We ran rev-vdW-DF2 on the band of the torsion of OH bonded to Si (one mode per cell) at the reacting site after the step O-SiMe3* + SiH(NMe2)3 → O-SiH(NMe2)2* + SiMe3(NMe2) (earlier: SiMe3(NMe2) binds at O-H and loses NMe2 as HNMe2) on α-cristobalite SiO2(101) with 4.9 single silanols per nm² (1.6 nm² cell) (remark: not checked against measurements; the product may have lower forms) and found that its IR intensity per cell from the dynamic dipole normal to the surface is 20 km/mol.